Calculated properties

Q: What does transition-state theory on r²SCAN+rVV10 give for the reaction SiH2Cl2(g) → SiH2Cl* + Cl* (dissociative adsorption) at two neighbouring top atoms (bare Si and bare Si) on otherwise H-terminated Si(111) (1.15 nm² cell) (remark: this method missed its lab check on barriers)?
A: The log10[k(800 °C)/s⁻¹], starting from the adsorbed state is 11.2.

Task: estimate the transition-state theory on r²SCAN+rVV10 result for the reaction O-H* + SiMe3Cl → O-SiMe3* + HCl (first ligand exchange) on amorphous SiO2 surface with an OH density of 4.1 nm⁻² (1.45 nm² cell) (remark: this method missed its lab check on barriers; one patch of a glass that a learned potential made; the reference surface relaxed to a lower form).
Answer: log10[k(300 °C)/s⁻¹], starting from the adsorbed state 0.3 and log10[k(400 °C)/s⁻¹], starting from the adsorbed state 2.0